{"formula": "ZnMn4O8", "sg": "R-3m", "xc": "r2SCAN+U", "electron density of states mass [m_e]": 12, "effective density of conduction states at 300 K [per cm³]": 1e+21, "distance to the next conduction band of its spin [eV]": 0.01, "hole mass [m_e]": 1.5, "hole density of states mass [m_e]": 5.5, "effective density of valence states at 300 K [per cm³]": 3.2e+20}
{"formula": "NiTc2O8", "sg": "P-3m1", "xc": "r2SCAN+U+rVV10", "electron density of states mass [m_e]": 9.6, "effective density of conduction states at 300 K [per cm³]": 7.4e+20, "distance to the next conduction band of its spin [eV]": 0.00, "distance to the conduction bottom of the other spin [eV]": 0.02, "hole mass [m_e]": 5.3, "hole density of states mass [m_e]": 6.4}
{"formula": "LaPaN2Te", "sg": "I4mm", "xc": "DFT (r2SCAN)", "electron density of states mass [m_e]": 1.9, "effective density of conduction states at 300 K [per cm³]": 6.6e+19, "distance to the next conduction band [eV]": 0.15, "hole mass [m_e]": 0.50, "hole density of states mass [m_e]": 2.7, "effective density of valence states at 300 K [per cm³]": 1.1e+20}
{"formula": "PdC10N2H10I2", "sg": "C2/m", "xc": "r2SCAN+rVV10", "electron density of states mass [m_e]": 5.1, "effective density of conduction states at 300 K [per cm³]": 2.9e+20, "distance to the next conduction band [eV]": 0.52, "hole mass [m_e]": 4.3, "hole density of states mass [m_e]": 8.1, "effective density of valence states at 300 K [per cm³]": 5.7e+20}